First-principles data

## AlAs3Ga2 (P3m1), (11-20) surface, 10.2 Å thick film
PBE+D3(BJ) results
ionization potential: 5.1 eV